Computed values

[SevenNet-l3i5 (machine-learned potential)] AgAuCu2F12 in C2: mean atomic volume = 13.0 Å³/atom
[r2SCAN+SOC] Ir3B2 in Fdd2: mean atomic volume = 11.9 Å³/atom
[r²SCAN] SrLa4Se5 in I4/mmm: mean atomic volume = 28.8 Å³/atom
[GGA-PBEsol] Fr8Hg2As3P in Pm (remark: doubtful: the cell isn't fully relaxed): mean atomic volume = 46.8 Å³/atom
[GGA-PBEsol] CaMg3B16 in Pm: mean atomic volume = 9.0 Å³/atom
[GGA-PBEsol] Ag2Ge4As3P3 in P1: mean atomic volume = 22.1 Å³/atom
[r²SCAN] half-Heusler TiNiGe: mean atomic volume = 14.8 Å³/atom
[r2SCAN+D3(BJ)] Nb3PtS8 in P-3m1: mean atomic volume = 19.6 Å³/atom